Calculations on a (101)-cut slab of zinc gallium sulfide (around 9 Å in thickness, indices relative to the ordered structure's axes) with HSE06@PBE yield an electron affinity χ of 3.83 eV.

Calculations on the (010) surface of Ga2AlP3 (space group Imm2) (17.5 Å film) with MS2 yield an electron affinity χ of 4.38 eV.

With LDA, we obtain for monoclinic GeSi2N4 (010) (space group P2_1/m) (4.5 Å thick film) an electron affinity χ of 5.40 eV.

With PBE, we obtain for the (11-20) surface of Mg4S2SeTe (space group P3m1) (4.2 Å film) an electron affinity χ of 3.05 eV.